- W3TaSe6Te2 (Pmm2): PBE+D3(BJ) (remark: doubtful) mean density of states in a window of roughly ±0.4 eV centred on E_F 0.274 states/eV per atom
- MoW2N3 (#38): DFT (PBEsol) mean density of states in a window of roughly ±0.4 eV centred on E_F 0.517 states/eV per atom, relative energy vs. the Imm2 ordering with 50% heteroatomic pairs 0.425 meV atom⁻¹